DFT results

HfLiZn in No. 187 was studied in DFT (PBEsol), where its formation energy per atom equals 0.0 eV per atom. InBiO4 in Cmmm (-1.5% biaxial strain in the (001) plane) was studied in DFT (PBEsol), where its energy relative to the unstrained structure equals 4.065 meV atom⁻¹ and its ⟨σ∥⟩ (tension positive) equals -3.276 GPa. Within DFT (PBEsol), K5NCl2 in R-3m is found to have a formation energy per atom of -0.7 eV per atom. WMo2Pt in No. 40 was studied in DFT (r2SCAN), where its crystal density equals 15.25 g/cm3, its nearest-neighbor distance averaged over all atoms equals 2.565 Å, its a-axis lattice constant equals 4.971 Å, its b equals 7.072 Å, its c equals 7.073 Å and its ⟨dNN⟩ (W site, 14-fold coordination) equals 2.900 Å. SrZnCdF6 in P312 was studied in SOGGA, where its mean atomic volume equals 15 A^3/atom. Within mTASK, Ni2GeO4 in Fd-3m (+2% biaxial strain in the (001) plane) is found to have a highest spin moment of any atom of 1.735 μB. Experiment gives unstrained Ni2GeO4 (spinel, Fd-3m) an ordered moment of 2.2 μB (for Ni, neutron diffraction). Pb2Sn4Te3Se3 in No. 12 was studied in DFT (r2SCAN), where its ΔH_mix relative to PbSn2Te3 (Immm) and PbSn2Se3 (Immm) equals 15.42 meV atom⁻¹. Within DFT (r2SCAN), LiTaIrGa in F-43m is found to have a formation energy per atom of -0.7 eV per atom. Sc2PbSnO6 in No. 148 was studied in PET-MAD-S 1.6 (machine-learned potential), where its mean atomic volume equals 14 A^3/atom. Within MACE-MPA-0 (machine-learned potential), W4Rh in No. 139 is found to have a Hill-averaged shear modulus GH of 79.71 GPa, a Hill-averaged Young's modulus of 217.9 GPa, a c11 of 333.1 GPa, a c12 of 258.9 GPa, a c13 of 223.3 GPa and a c33 of 379.2 GPa. Within DFT (PBEsol), TiFe2Co2Au in Imm2 (+2% biaxial strain in the (001) plane, other dimensions held) (remark: doubtful) is found to have a net spin moment of 1.0 μB/atom. Within hybrid DFT (HSE06), Ag3Sb in Pmmn (+1.5% biaxial strain in the (010) plane) is found to have a calculated band gap of 0.0 eV. Experimentally, unstrained Ag3Sb (phase not stated) has a band gap of 0 eV (metallic, no gap).